Simulation summary

Cd4SSeTe2 [P3m1], P3m1 order with 40% unlike pairs; HSE06 (remark: doubtful: it includes the strain energy of another functional's geometry); energy relative to the P3m1 ordering with 20% unlike pairs 2.587 meV atom⁻¹
Cd2HgZnS4 [P3m1, No. 156], P3m1 ordering, 10% unlike pairs; PET-OMAD-S+D3(BJ) (machine-learned potential); energy relative to the P3m1 ordering with 20% unlike pairs -0.199 meV atom⁻¹